First-principles data

Compound; Space group; Case; Theory; Remark; Result; experiment
In6ScY; P4/mmm; -; optB88-vdW; -; DOS within ~0.2 eV of E_F 0.606 states/eV per atom; -
As4CdHgSr4; Cm; -; PET-MAD-S 1.6 (machine-learned potential); -; "modulus of rigidity (Hill average) 20.58 GPa; aggregate Young's modulus Y (VRH) 52.63 GPa; maximum zone-centre phonon frequency ω_max of the modelled cell 176.6 1/cm; mixing energy relative to Sr2CdAs2 and Sr2HgAs2 in the Cmc21 structure 0.243 meV per atom; Poisson's ratio (Voigt–Reuss–Hill average) 0.279; polycrystalline longitudinal elastic wave velocity v_l 3.481 km s⁻¹"; -
Cu2GeTe3; Cm; -; PBEsol; -; volume 26 Å3/atom; -
CaO3Zr; Cmcm; -; PBEsol; -; "hole effective mass (harmonic mean over directions) 0.951 m_0; modulus of rigidity (Hill average) 68.25 GPa; aggregate Young's modulus Y (VRH) 176.9 GPa; Poisson's ratio (Voigt–Reuss–Hill average) 0.296; polycrystalline longitudinal elastic wave velocity v_l 7.017 km s⁻¹; aggregate shear-wave velocity V_S 3.776 km s⁻¹"; CaO3Zr (Pnma): Young's modulus = 180 GPa (ceramic)
Al2LiY3; P4/mmm; -; HSE06; without LO-TO splitting; ω_max(Γ) 302 1/cm; -
AlAs3BIn; Pmn21; -; optPBE-vdW; -; CBM effective mass 0.05 m_0; -
InO6Sc3; P-3m1; -; revM11; -; theoretical E_g (direct) 9.910 eV; -
GeSe2O6; P21/c; +0.5% biaxial strain in the (100) plane; MACE-MPA-0+D3(BJ) (machine-learned potential); doubtful: it relaxed to a cell whose proportions differ from the given one's by over 8%; "elastic strain energy 0.171 meV per atom; mean in-plane normal stress in the tension-positive convention 0.388 GPa"; -